Computed values

Crystal  Symmetry  System  Method  50% thermal conductivity accumulation frequency [cm⁻¹]  90% thermal conductivity accumulation frequency [cm⁻¹]
Li2ZnGeO4  Pc  at 300 K  DFT-r2SCAN  64  117
NaTiO(AsO4)  P21/c  T/K = 300  DFT-r2SCAN  66  416
ordered ZnSe0.2S0.8  I-4m2  T/K = 300  DFT-r2SCAN  44  93
ZrGeTe4  Cmc21  T/K = 300  r2SCAN+rVV10  36  71
GeP2S6  R3  T/K = 300  r2SCAN+rVV10  54  88
Mg2HgS3  Fdd2  T/K = 300  DFT-r2SCAN  26  150
Ca3Mg2Fe(CO3)6  P-1  at 300 K  r2SCAN+U  75  180
Ho2SiO4Se  Pbcm  T/K = 300  DFT-r2SCAN  54  265